DFT results

Mn3Cu (space group Pmmn), -1.5% uniaxial strain along [001] by DFT (PBEsol) (remark: doubtful) → length of lattice vector a 4.003 Å, b-axis lattice constant 5.007 Å, c lattice constant 4.216 Å, density ρ 8.976 g/cm³, ⟨dNN⟩ 2.431 Å, shortest bond length from Mn to its first coordination sphere 2.428 Å
C₅H₅ClIN (space group No. 11) by HSE06+D3 → length of lattice vector a 6.899 Å, b-axis lattice constant 6.588 Å, c lattice constant 8.499 Å, density ρ 2.128 g/cm³, ⟨dNN⟩ 1.243 Å, β angle of the conventional unit cell 102.8 degrees
C6H5NO2 (space group P-1), at 1 GPa by HSE06+D3 → length of lattice vector a 6.200 Å, density ρ 1.629 g/cm³, ⟨dNN⟩ 1.138 Å, shortest bond length from C to its first coordination sphere 1.078 Å
Ba₂CuInO₃S (space group No. 129) by r2SCAN meta-GGA → length of lattice vector a 4.177 Å, density ρ 6.213 g/cm³, ⟨dNN⟩ 2.326 Å, shortest bond length from O to its first coordination sphere 2.107 Å, longest O bond length in the first coordination shell 2.122 Å
NbPd₂Al (space group No. 123) by r2SCAN meta-GGA → length of lattice vector a 2.867 Å, c lattice constant 7.343 Å, density ρ 9.154 g/cm³, ⟨dNN⟩ 2.656 Å
Tl₂ZnSnSe₄ (space group No. 121) by DFT (PBEsol) → length of lattice vector a 7.976 Å, c lattice constant 6.562 Å, density ρ 7.229 g/cm³, ⟨dNN⟩ 2.704 Å
antifluorite Rb₂O, at p = 2 GPa by HSE06 hybrid DFT → length of lattice vector a 6.629 Å, density ρ 4.263 g/cm³, ⟨dNN⟩ 2.870 Å, shortest bond length from Rb to its first coordination sphere 2.870 Å, longest Rb bond length in the first coordination shell 2.870 Å, volumetric change -6.288 % [measured: Rb2O (Fm-3m) at ambient pressure: density = 4 g/cm³; Rb2O (anti-fluorite, Fm-3m) at ambient pressure: a = 6.755 Å (298 K)]
PtAg₃ (space group No. 221) by r2SCAN meta-GGA → length of lattice vector a 4.055 Å, density ρ 12.92 g/cm³, ⟨dNN⟩ 2.867 Å, shortest bond length from Pt to its first coordination sphere 2.867 Å, longest Pt bond length in the first coordination shell 2.867 Å
NbMo₃CN₃ (space group No. 156), +1.6% (0001) biaxial strain by r2SCAN meta-GGA → length of lattice vector a 2.941 Å, c lattice constant 11.35 Å, density ρ 8.495 g/cm³, ⟨dNN⟩ 2.179 Å, shortest bond length from Nb to its first coordination sphere 2.248 Å, longest Nb bond length in the first coordination shell 2.257 Å
Ru2CoNi2Al3 (space group R3m), +3% uniaxial strain along [1-100] by DFT (PBEsol) → length of lattice vector a 4.172 Å, c lattice constant 20.07 Å, density ρ 7.749 g/cm³, ⟨dNN⟩ 2.486 Å, shortest bond length from Ru to its first coordination sphere 2.456 Å, longest Ru bond length in the first coordination shell 2.975 Å
TiNi₂Ga (space group No. 123) by r2SCAN meta-GGA → length of lattice vector a 3.022 Å, c lattice constant 5.576 Å, density ρ 7.663 g/cm³, ⟨dNN⟩ 2.544 Å, shortest bond length from Ni to its first coordination sphere 2.537 Å, longest Ni bond length in the first coordination shell 3.022 Å
Ag₆Si₂O₇ (space group No. 12) by r2SCAN meta-GGA → length of lattice vector a 12.83 Å, b-axis lattice constant 9.780 Å, c lattice constant 10.60 Å, density ρ 6.351 g/cm³, ⟨dNN⟩ 1.860 Å, β angle of the conventional unit cell 105.8 degrees [measured: Ag6Si2O7 (monoclinic, P2/c): density = 6.58 g/cm³ (single crystal)]